At the PBEsol level, antiperovskite Co3ZnN (remark: doubtful: the cell and its end members may not have kept one structure) shows a ΔE_mix vs. Pm-3m Co4N and Pm-3m Zn4N of -290.9 meV per atom.